Formula & System & Functional & Remark & Result \\
\hline
a-InGaZnO (In:Ga:Zn = 5:1:6) & In atom (bonded to 5 O at 2.10 to 2.21 Å), quenched structure 7, no defects & HSE06 on r2SCAN geometries & such values missed their lab check, which had only other elements; a learned potential made the glass & quadrupole coupling C_Q of ¹¹⁵In 137 MHz \\
amorphous In-Ga oxide (In:Ga = 1:1) & In atom (bonded to 6 O; 3.47 Å from the defect) at an O vacancy holding one H (charge -1; as H on metal; the missing O was bonded to 1 In and 2 Ga; nearest metals Ga at 2.0 Å, Ga at 2.2 Å, In at 2.3 Å, In at 2.8 Å and In at 3.5 Å) & HSE06 on r2SCAN geometries & such values missed their lab check, which had only other elements; a learned potential made the glass; metals trap two of the electrons, and in HSE06 such forms are almost never as stable as charge +1; includes a lasting rearrangement of the glass & quadrupole coupling C_Q of ¹¹⁵In -232 MHz \\
In-Zn-O in the amorphous phase (In:Zn at. ratio 1:2) & In atom (bonded to 5 O; 2.68 Å from the defect) at interstitial H (charge +1; as a hydroxyl; nearest metals Zn at 2.4 Å, Zn at 2.5 Å, In at 2.7 Å, In at 2.7 Å and Zn at 3.0 Å) & r2SCAN meta-GGA & such values missed their lab check, which had only other elements; a learned potential made the glass & quadrupole coupling C_Q of ¹¹⁵In 134 MHz; field-gradient asymmetry η 0.49 \\
In-Zn-O in the amorphous phase (In:Zn at. ratio 2:1) & In atom (bonded to 6 O at 2.13 to 2.30 Å), quenched structure 5, no defects & HSE06 on r2SCAN geometries & such values missed their lab check, which had only other elements; a learned potential made the glass & quadrupole coupling C_Q of ¹¹⁵In -116 MHz \\